Computed values

Calculations on the (0 0 1) face of cubic Co4InS8 (space group #216) (14.4 Å film) with PBEsol yield a computed band gap Eg of 0.0 eV.

With PBEsol+U+D3(BJ), we obtain for the (100) surface of Li5CuO4 (space group P-1) (13.2 Å film) an IP of 4.5 eV.

Calculations on the (11-20) face of rhombohedral Ti2InN (space group #160) (4.6 Å film) with r²SCAN+SOC (remark: doubtful: it includes the strain energy of another functional's geometry) yield a surface energy per unit area of 1.8 J/m^2.

Calculations on a neutral nitrogen vacancy (VN) (site 1 of 3) in triclinic BaFeN3 (space group #2) (30-atom cell) with PBEsol yield a total magnetization of the cell of 0.997 Bohr magnetons and a maximum local spin moment of 1.020 Bohr magnetons.

With optPBE-vdW, we obtain for trigonal U2PN2 (space group #164) a net magnetic moment μ of 0.3 μ_B/atom.

With PET-OMAD-S (machine-learned potential), we obtain for tetragonal Cu2Ge (space group #129) a volume per atom of 13 Å³ per atom.

With r2SCAN, we obtain for Ti substituting for Mo (site 1 of 2) in NbMo5Ir2 (space group P-4m2) (1 in 20) a ΔE_sub of -1.2 eV.

With r²SCAN+rVV10, we obtain for the (11-20) surface of LiCrSe2 (space group P-3m1) (10.9 Å film) an IP of 5.3 eV.

Calculations on triclinic HfTiS4 (space group #2) with MS1 yield a computed band gap Eg of 0.7 eV.

With PBEsol, we obtain for cubic PdIn2 (space group #225) (remark: without LO-TO splitting) a highest-frequency Γ mode without LO–TO splitting of 154 cm^-1.

Calculations on a neutral In interstitial in Y6PdIn2 (space group P-62m) (27-atom cell) with r2SCAN yield a largest displacement magnitude among host-lattice atoms of 2.143 angstrom.

With GW (G0W0@r²SCAN), we obtain for an indium-on-thallium substitution (InTl) in tetragonal LiTlSe2 (space group #122) (1 in 8) a computed maximum bandgap in the neighbourhood of the Fermi energy of 1.871 eV and a computed ε(lowest unoccupied) − ε(highest occupied) of 1.871 eV.